Simulation summary

Within r2SCAN+D3(BJ), Sb substituting for Lu in M-type LuTaO4 (C2/c) (1 in 4) is found to have a substitutional energy of 7.56 eV.
Within HSE06, the (110) face of cubic Y2ZnIn (Fm-3m) (thickness t = 7.7 Å) (remark: doubtful) is found to have an electronic density of states near the Fermi level (within about 0.2 eV) of 0.587 states/eV per atom.